Q: What does r2SCAN give for Ti2ZrN3 (C2/m, No. 12) (ordered variant in C2/m)?
A: The heat of formation is -1.93 eV/atom.